Calculated properties

formula & space group & theory & result \\
\hline
Ba2MnP2 & Ibam & r²SCAN+rVV10 & hole effective mass along a 1.4 m_0; hole mass parallel to the c-axis 1.4 m_0; effective mass of holes in the b direction 2.8 m_0 \\
C$_3$Zr$_4$ & C2/m, #12 & DFT-r2SCAN & partial DOS of Zr 4d states at E$_F$ per eV and Zr atom 0.37; partial DOS of C 2p states at E$_F$ per eV and C atom 0.063 \\
C$_{40}$H$_{32}$N$_2$O$_4$ & P$\bar{1}$, #2 & r²SCAN+rVV10 & formation energy -0.03 eV atom⁻¹ \\
BeF$_4$RbTl & P2$_1$/m, #11 & r²SCAN shifted to the HSE06 gap & RI at 589 nm (vibration direction 48° from a) 1.58; n at 589 nm along the indicatrix axis 32° from the crystallographic c axis 1.58; refractive index at 589 nm for light polarized along b 1.59 \\
B$_3$CrFe & Cmcm, #63 & DFT-r2SCAN & 400–700 nm absorption cross section per volume of a sphere in water in the small-particle limit 13 μm²/μm³; 700–1350 nm absorption cross section per volume of a sphere in water in the small-particle limit 4.3 μm²/μm³ \\
TiN (titanium nitride) & R3m, #160 & DFT-r2SCAN & elastic modulus c$_{11}$ 567 GPa; elastic modulus c$_{12}$ 137 GPa; elastic modulus c$_{13}$ 135 GPa; elastic modulus c$_{33}$ 656 GPa; elastic modulus c$_{44}$ 160 GPa; elastic modulus c$_{14}$ -8.0 GPa \\
Mn$_7$O$_{24}$P$_6$ & P$\bar{1}$, #2 & r²SCAN+U & P–O nearest-neighbor distance 1.50 Å; Mn–O nearest-neighbor distance 1.83 Å \\
Br$_5$InPb$_2$ & P2$_1$/c, #14 & r²SCAN+rVV10 & mean Bader basin volume V$_{Bader}$ of Pb 24.3 Å³; mean Bader basin volume V$_{Bader}$ of In 29.8 Å³; mean Bader basin volume V$_{Bader}$ of Br 33.9 Å³ \\